## La2Al2Se (R-3m, no. 166), (11-20) surface plane, 8.7 Å thick film
r²SCAN results
near-Fermi-level density of states (DOS, window half-width ≈ 0.2 eV): 0.593 states/eV per atom

## Sc2Zr2N3, (001) slab, thickness ≈ 11 Å, indices referred to the ordered cell, Ti substituted for the outermost Zr
GGA-PBEsol results
near-Fermi-level density of states (DOS, window half-width ≈ 0.2 eV): 0.444 states/eV per atom
spin polarisation of the electronic states near the Fermi level: 13.07 %
maximum local spin moment: 0.417 Bohr magnetons

## LaCu2GaSn (P4/nmm, no. 129)
r2SCAN+SOC results
remark: doubtful
near-Fermi-level density of states (DOS, window half-width ≈ 0.2 eV): 0.425 states/eV per atom

## V4Cr3 (Cm, no. 8), (010) surface plane, 7.2 Å thick film
r2SCAN+rVV10 results
near-Fermi-level density of states (DOS, window half-width ≈ 0.2 eV): 1.115 states/eV per atom

## TiRhPtZn (I-4m2, no. 119), (100) surface plane, 10.0 Å thick film
r²SCAN results
near-Fermi-level density of states (DOS, window half-width ≈ 0.2 eV): 0.725 states/eV per atom

## Ti2Mo5 (R-3m, no. 166), (0001) surface plane, 12.7 Å thick film
GGA-PBEsol results
near-Fermi-level density of states (DOS, window half-width ≈ 0.2 eV): 0.928 states/eV per atom

## TaW2S3Se3 (Cm), sheet, 3 layers
mBEEF results
near-Fermi-level density of states (DOS, window half-width ≈ 0.2 eV): 0.337 states/eV per atom

## RhCoPt2 (R-3m, no. 166)
HSE results
remark: doubtful: the cells may be in different spin or electronic states, so their differences needn't come from the stated change
near-Fermi-level density of states (DOS, window half-width ≈ 0.2 eV): 0.582 states/eV per atom
spin polarisation of the electronic states near the Fermi level: -12.11 %

## La2NiAl4Ge2 (I4/mmm, no. 139)
GGA-PBEsol results
near-Fermi-level density of states (DOS, window half-width ≈ 0.2 eV): 0.512 states/eV per atom
GH: 56.83 GPa
E_Hill: 139.2 GPa
second-order elastic constant C11: 155.2 GPa
second-order elastic constant C12: 52.32 GPa
second-order elastic constant C13: 37.98 GPa

## Ta2Co (I4/mcm, no. 140), (100) surface plane, 6.1 Å thick film
HSE results
near-Fermi-level density of states (DOS, window half-width ≈ 0.2 eV): 0.734 states/eV per atom

## IrRhPd (P-3m1, no. 164), (10-10) surface plane, 9.4 Å thick film
r²SCAN results
near-Fermi-level density of states (DOS, window half-width ≈ 0.2 eV): 1.377 states/eV per atom

## Mg5ZnGa6 (Immm, no. 71), (001) surface plane, 12.7 Å thick film
N12 results
remark: doubtful
near-Fermi-level density of states (DOS, window half-width ≈ 0.2 eV): 0.365 states/eV per atom

## Mg5Rh6Cu (Immm, no. 71), (001) surface plane, 13.0 Å thick film
WC results
near-Fermi-level density of states (DOS, window half-width ≈ 0.2 eV): 1.129 states/eV per atom

## V (Pm-3n, no. 223)
DFT-LDA results
near-Fermi-level density of states (DOS, window half-width ≈ 0.2 eV): 1.459 states/eV per atom

## Y2AgSe (Cmcm, no. 63), (001) surface plane, 4.1 Å thick film
DFT-LDA results
near-Fermi-level density of states (DOS, window half-width ≈ 0.2 eV): 0.858 states/eV per atom

## Hf2CN (I4_1/amd, no. 141), (101) surface plane, 8.1 Å thick film
rMS-RPBEl results
near-Fermi-level density of states (DOS, window half-width ≈ 0.2 eV): 0.178 states/eV per atom

## ScAuSn (P6_3mc, no. 186)
GAM results
near-Fermi-level density of states (DOS, window half-width ≈ 0.2 eV): 0.249 states/eV per atom

## MgZr3Pt2PdAl2 (Amm2)
optPBE-vdW results
near-Fermi-level density of states (DOS, window half-width ≈ 0.2 eV): 0.563 states/eV per atom

## SrPdSi (P2_13, no. 198), (001) surface plane, 13.0 Å thick film
r2SCAN+rVV10 results
near-Fermi-level density of states (DOS, window half-width ≈ 0.2 eV): 0.476 states/eV per atom

## BaNi3 (P6_3/mmc, no. 194), (11-20) surface plane, 10.2 Å thick film
GGA-PBEsol results
near-Fermi-level density of states (DOS, window half-width ≈ 0.2 eV): 1.300 states/eV per atom

## V5Au (Cmmm, no. 65), (100) surface plane, 4.4 Å thick film
HSE results
near-Fermi-level density of states (DOS, window half-width ≈ 0.2 eV): 0.864 states/eV per atom

## YPt2Al (P6_3/mmc, no. 194), (11-20) surface plane, 10.8 Å thick film
r²SCAN results
near-Fermi-level density of states (DOS, window half-width ≈ 0.2 eV): 0.467 states/eV per atom

## AgCu4 (P4/mmm), (101) surface, 10.6 Å film
GGA-PBEsol results
near-Fermi-level density of states (DOS, window half-width ≈ 0.2 eV): 0.325 states/eV per atom

## Ru2Co3, (001) slab, slab thickness ca. 13 Å, Miller indices {110} referred to the underlying cubic lattice
vdW-DF-C09 results
near-Fermi-level density of states (DOS, window half-width ≈ 0.2 eV): 1.495 states/eV per atom
spin polarisation of the electronic states near the Fermi level: -16.54 %
maximum local spin moment: 1.334 Bohr magnetons

## NbCo2B2 (Cmc21), (010) surface, 14.2 Å film
r²SCAN results
near-Fermi-level density of states (DOS, window half-width ≈ 0.2 eV): 0.669 states/eV per atom

## V2Mo3Cr4 (P-3m1, no. 164), (10-10) surface plane, 14.5 Å thick film
GGA-PBEsol results
near-Fermi-level density of states (DOS, window half-width ≈ 0.2 eV): 0.705 states/eV per atom

## ScNi2P2 (I4/mmm), (100) surface, 7.4 Å film
GGA-PBEsol results
near-Fermi-level density of states (DOS, window half-width ≈ 0.2 eV): 0.527 states/eV per atom

## Co2PtNi2Al5 (P4/mmm, no. 123), (110) surface plane, 4.0 Å thick film
r2SCAN+rVV10 results
near-Fermi-level density of states (DOS, window half-width ≈ 0.2 eV): 0.790 states/eV per atom

## Ba4Ga (I4/m, no. 87)
GGA-PBEsol results
near-Fermi-level density of states (DOS, window half-width ≈ 0.2 eV): 0.910 states/eV per atom

## MgLaSn (P4/nmm, no. 129), (100) surface plane, 18.4 Å thick film
DFT-LDA results
near-Fermi-level density of states (DOS, window half-width ≈ 0.2 eV): 0.914 states/eV per atom

## NbW (Amm2, no. 38)
HSE results
remark: doubtful
near-Fermi-level density of states (DOS, window half-width ≈ 0.2 eV): 0.679 states/eV per atom

## SrAuGa2Sn (Imm2, no. 44), (100) surface plane, 6.5 Å thick film
GGA-PBEsol results
remark: doubtful
near-Fermi-level density of states (DOS, window half-width ≈ 0.2 eV): 0.575 states/eV per atom